HSE06 on r²SCAN+rVV10 geometries run on a free-standing (001) film of 7 cation layers cut from θ (C2/m) Al2O3, indexed on a 11.8 × 2.9 × 5.6 Å cell, bare (remark: this method missed its lab check; the k-mesh can miss a band edge) finished: bulk-referenced IP of the surface with the higher vacuum energy = 11.02 eV, ionization energy from the bulk VBM at the surface with the lower vacuum level = 9.21 eV
one-shot HSE06 on r²SCAN+rVV10 orbitals and geometries run on a free-standing (111) film of 5 cation layers cut from non-polar orthorhombic (Pbcn) Hf0.5Zr0.5O2, indexed on a 4.9 × 5.7 × 5.2 Å cell, Hf and Zr in alternate planes, with 2 H2O taken up on each face per 48 Å² cell (remark: not checked against measurements; sensitive to the arrangement of H; the k-mesh can miss a band edge) finished: depth of the valence band maximum below the higher of the two surface vacuum levels = 8.39 eV, IE (lower-E_vac face) = 8.21 eV, electron affinity of the surface with the higher vacuum level = 2.20 eV, lower-vacuum-level-side electron affinity = 2.03 eV, calculated E_gap (counting any surface states) = 6.18 eV